DFT results

Q: What does r2SCAN give for Cr on Zn's site in zinc-blende ZnSe [F-43m]?
A: The d_min(Cr–Se), q = +2 is 2.39 Å, the Δr(Cr) from the lattice site, q = +2 is 0.06 Å, the d_min(Cr–Se), q = +1 is 2.45 Å, the Δr(Cr) from the lattice site, q = +1 is 0.08 Å, the d_min(Cr–Se), q = 0 is 2.49 Å and the Δr(Cr) from the lattice site, q = 0 is 0.02 Å.

Q: What does HSE06 give for Cr on W's site in 2H-WSe2 [P63/mmc]?
A: The d_min(Cr–Se), q = 0 is 2.45 Å, the Δr(Cr) from the lattice site, q = 0 is 0.01 Å, the d_min(Cr–Se), q = -1 is 2.45 Å and the Δr(Cr) from the lattice site, q = -1 is 0.11 Å.

Task: estimate the DD-RSH-CAM result for Cr on Ge's site in cristobalite-like GeSe2 [I-42d].
Answer: d_min(Cr–Se), q = -2 2.53 Å and Δr(Cr) from the lattice site, q = -2 0.04 Å

Q: What does HSE06 give for Cr on Mo's site in 2H-MoSe2 [P63/mmc]?
A: The d_min(Cr–Se), q = 0 is 2.47 Å, the Δr(Cr) from the lattice site, q = 0 is 0.01 Å, the d_min(Cr–Se), q = -1 is 2.46 Å and the Δr(Cr) from the lattice site, q = -1 is 0.11 Å.